First-principles data

Calculations on marcasite FeS2 (Pnnm) with B1WC yield a calculated smallest direct gap of 2.823 eV.

With HSE06, we obtain for CdMgSTe (Pmm2) ((100)-plane biaxial strain: -2.25%, cell clamped out of plane) a calculated smallest direct gap of 1.886 eV.

With HSE06, we obtain for TlSbF₆ (C2/m) ((001) in-plane biaxial strain of -1%) a calculated smallest direct gap of 5.549 eV.

Calculations on Ca4P2O (I4/mmm) with HSE06 yield a calculated smallest direct gap of 2.345 eV.